cubic InNa (space group Fd-3m) was studied in r2SCAN meta-GGA, where its shear modulus of elasticity equals 17 GPa and its tensile modulus equals 43 GPa.